DFT results

HSE06 predicts that the (O(i)–Zr(La)) defect complex in hexagonal La2O3 (space group No. 164) (charge 0, spin 1/2, about Cs symmetry, nucleus: La with 8 O at 2.38 to 2.98 Å, 2.98 Å from the atom with the most spin, mean of 2 alike) (remark: this charge is never the stable one; the isotropic part lacks core polarization) has a ¹³⁹La isotropic hyperfine coupling constant of -18.3 MHz and an anisotropic ¹³⁹La hyperfine coupling constant b (A∥ = a + 2b) of -1.32 MHz.